First-principles data

* ordered In0.75Ga0.25As [P-43m], on the lattice of In3GaSb4: DFT-PBEsol average nearest-neighbor distance ⟨dNN⟩ 2.734 Å, ⟨d⟩ from the As site to its 4 NNs 2.782 Å
* Ti4CrMoN6 [C2/m], +3.6% uniaxial strain along [100], other dimensions held: CHGNet 0.3.0 (machine-learned potential) strain energy 10.32 meV per atom, uniaxial stress σ (positive in tension) 9.822 GPa
* CdZnW2O8 [P2], -3% uniaxial strain along [010]: DFT (LDA) average electron effective mass 2.14 m0
* MnCoPdNi [Pmmm]: PW91 density of states within about 0.2 eV of the Fermi energy 1.082 states/eV per atom, mean Fermi speed 2.772 10⁵ m/s, spin polarisation in the vicinity of the Fermi level -34.50 %, largest local spin magnetic moment μ_spin 3.401 Bohr magnetons